Calculated properties

IrNiSi2 (Pmc21) by DFT (PBE) → V/N 13 A^3/atom
ordered HgSe0.5S0.5 (P-4m2) by DFT (r2SCAN) → V/N 28 A^3/atom
HfZrO4 (I41/a) by SevenNet-l3i5 (machine-learned potential) → V/N 12 A^3/atom
Sc5GaN6 (P2/m) by PET-OMAD-S (machine-learned potential) → V/N 11 A^3/atom
TaGeSi (I4mm) by DFT (PBE) → V/N 16 A^3/atom
Sb2SSeTe (R3m) by PBE+D3(BJ) → V/N 27 A^3/atom
NiCuAl3 (P3m1) by PET-OMat-S (machine-learned potential) → V/N 14 A^3/atom
ordered Al0.75Ga0.25Te (I422) by DFT (PBEsol) → V/N 26 A^3/atom
ZnGeO3 (C2/m) by SevenNet-0 (machine-learned potential) → V/N 12 A^3/atom
ordered Al0.75In0.25Sb (P-43m) by DFT (PBE) → V/N 32 A^3/atom
rhombohedral perovskite BiAlO3 by MACE-MPA-0 (machine-learned potential) → V/N 12 A^3/atom
Ca2F3Cl (R3m) by PET-MAD-S 1.6 (machine-learned potential) → V/N 17 A^3/atom
ScAu2 (I4/mmm) by DFT (PBE) → V/N 19 A^3/atom
ZnCd3O4 (Pm-3m) by DFT (PBE) → V/N 13 A^3/atom
Mg3Se2S (Cmc21) by PET-OMat-S (machine-learned potential) → V/N 26 A^3/atom
Zn3S2Se (Cc) by Stillinger-Weber (force field) → V/N 21 A^3/atom